{"compound": "W₄VTa₃", "space_group": "P4/mmm", "method": "PBEsol+DMFT", "largest persistent d-electron local moment in the paramagnet [μ_B]": 0.147, "largest instantaneous d-shell magnetic moment [μ_B]": 1.782, "quasiparticle mass enhancement factor m*/mb": 1.039}